Calculated properties

Task: estimate the r²SCAN+rVV10 result for a loss peak (mostly the Ge-H stretch of GeH2 bonded to two Si; the lower in wavenumber of 2 such) in the infrared difference spectrum (after less before, reacting groups only, field normal to the surface, 20 cm-1 line width) of the step Cl* + H* → HCl(g) (with both atoms from the first of two neighbouring top atoms that aren't dimerised (SiH-Cl and GeH-H); each site atom also has an outer H) on otherwise H-covered Si(001)-2×1 (2.4 nm² cell) (remark: not checked against measurements; this method's intensities are noisy on Si and Ge, and weak ones by twofold or more; the product may have lower forms).
Answer: integrated IR intensity of a single line as high as the loss peak, per cell 4.2 km/mol